Simulation summary

With r2SCAN, we obtain for hexagonal MoAl5 (P6322) a calculated band gap of 0.0 eV.

Calculations on mullite-type Bi2Al4O9 with r2SCAN, averaged at 300 K yield a mean hole mass of 1.93 mₑ.

Calculations on LuNi2In7 (I4/mmm) with r2SCAN yield a mean absorption of a small sphere in water from 700 to 1350 nm of 4.1 μm² per μm³ and a mean absorption of a small sphere in water from 400 to 700 nm of 12.2 μm² per μm³.

With r2SCAN+rVV10, we obtain for Ba3TeO4Br2 (Amm2) a calculated least direct gap of 3.89 eV.

Calculations on rhombohedral BaSbClF6 (R3m) with r2SCAN yield a volume of 20 Å³ per atom.

Calculations on KHgBi (P63/mmc) with r2SCAN+rVV10 yield a magnetic moment of 0.0 μB per atom.

Calculations on tetragonal Hf2GaSbPo2 (P-4m2) with r2SCAN yield a volume of 27 Å³ per atom.

With r2SCAN, we obtain for orthorhombic Ca2AuN (Cmcm) a density of 6.14 g/cm³, an energy above competing phases of -35 meV/atom and a states at Fermi level of 0.08 per eV per atom.

Calculations on CaPdH2 (P4/mmm) with PBEsol yield a lowest optical vibration at Γ of 156 cm⁻¹, a highest vibration at Γ, without the longitudinal shift of 1194 cm⁻¹ and a frequency of H in step with its own copies of 934 cm⁻¹.

Calculations on GaAlSiO4 (Pna21) with r2SCAN with independent particles and HSE06's gap, at 589 nm yield a birefringence at 589 nm, if that lies below the direct gap of 0.124 and a refractive index at 589 nm, if that lies below the direct gap of 1.86.

Calculations on tetragonal SrPtSe2 (P4/mbm) with r2SCAN yield a volume of 24 Å³ per atom.

With linear response in r2SCAN, we obtain for Pd2PtTl (I4/mmm) an electron-phonon coupling λ in r2SCAN of 0.16.

Calculations on NaBeH3 (Cmcm) with r2SCAN yield a formation energy of -0.2 eV per atom.

With r2SCAN+rVV10, we obtain for orthorhombic BiTeI (Pnma) a volume of 37 Å³ per atom.

Calculations on tetragonal BaLaSb (I4/mmm) with r2SCAN+rVV10 yield a formation energy of -1.1 eV per atom.

Calculations on trigonal Sn2AsI2 (P-3m1) with PBEsol yield a logarithmic mean energy of the phonons that couple of 5.8 meV, a London penetration depth without defects of 101 nm, a coherence length without defects of 81 nm, a spread of the superconducting gap over the Fermi surface of 30 % and a product of λ and the phonons' mean square energy of 58 meV².